Task: estimate the HSE06 hybrid DFT result for CaCO3 in P21/c, No. 14 (remark: with a line 82% as strong at 935 cm⁻¹).
Answer: wavenumber of the most intense infrared band (HSE06) 1303 cm-1